We ran HSE06 on Cd8S6TeSe in Pm and found that its calculated VBM–CBM gap is 1.06 eV.
We ran HSEsol on a (100) slab of Tl2HSBr (about 12 Å thick (on the ordered crystal's own axes), with In for the outermost Tl) and found that its calculated VBM–CBM gap is 2.21 eV.
We ran vdW-DF2 on a (110) film of La3Ag2Zn (about 11 Å thick ({110} on the underlying cubic axes)) and found that its calculated VBM–CBM gap is 0.00 eV.
When a sheet of Zr3TiTe8 in R-3m (1 layer) is calculated with HSE12s, the calculated VBM–CBM gap is 0.00 eV.
When the Pd3Ni7(100) surface in C2/m (19.1 Å film) is calculated with PBEsol, the calculated VBM–CBM gap is 0.00 eV.
We ran HSE06 on MoCo2Pt in I-4m2 and found that its calculated VBM–CBM gap is 0.00 eV.
When the (100) surface of Mg6RhAg in I4/mmm (6.8 Å film) is calculated with sX-LDA, the calculated VBM–CBM gap is 0.00 eV.
We ran DD-RSH-CAM on BeCd2ZnTe4 in Cm and found that its calculated VBM–CBM gap is 2.07 eV.
When the CsY2TlSe4(11-20) surface in P-6m2 (10.3 Å film) is calculated with PBEsol, the calculated VBM–CBM gap is 1.57 eV.
We ran PBEsol on Ta2Pt4Ni3 in C2/m and found that its calculated VBM–CBM gap is 0.00 eV.
When a (110) slab of NiCu4 (about 8 Å thick ({210} on the underlying cubic axes), with Ru for the outermost Cu) is calculated with HSE06, the calculated VBM–CBM gap is 0.00 eV.
We ran HSE06 on the Hf2TiMoN2(010) surface in Amm2 (7.5 Å film) and found that its calculated VBM–CBM gap is 0.00 eV.
We ran HSE06 on the Y3Pd2(100) surface in P4/mbm (15.4 Å film) and found that its calculated VBM–CBM gap is 0.00 eV.
When Nb8Sn in I4/mmm is calculated with HSE12, the calculated VBM–CBM gap is 0.00 eV.
When the BaMgO2(100) surface in P4/nmm (9.8 Å film) is calculated with PBEsol, the calculated VBM–CBM gap is 2.77 eV.
When Ga6NSb3As2 in Pm is calculated with LDA, the calculated VBM–CBM gap is 0.00 eV.
We ran PBEsol on the Hf2NiZnN(100) surface in P4/nmm (11.9 Å film) and found that its calculated VBM–CBM gap is 0.00 eV.
We ran r2SCAN+D3(BJ) on a two-dimensional (2D) nanosheet of H3OBr in R3m (3 layers) and found that its calculated VBM–CBM gap is 4.74 eV.
When Mg2Zn2SnSiO8 in C2/m is calculated with AM05, the calculated VBM–CBM gap is 2.01 eV.
We ran HSE06 on the Sc3Pt2In(110) surface in P4/mmm (9.3 Å film) and found that its calculated VBM–CBM gap is 0.00 eV.
When the BaMnF4(010) surface in Cmc21 (15.1 Å film) is calculated with LDA+U (remark: not the ground state), the calculated VBM–CBM gap is 3.04 eV.
When the MgCo4Ge6(001) surface in I-42m (4.3 Å film) is calculated with HSE06, the calculated VBM–CBM gap is 0.00 eV.
When a (101) slab of CaY4Pt5 (about 10 Å thick ({510} on the underlying cubic axes), with Au for the outermost Pt) is calculated with HSE06, the calculated VBM–CBM gap is 0.00 eV.
When Au4In4Te7Se in Cm is calculated with LDA, the calculated VBM–CBM gap is 0.92 eV.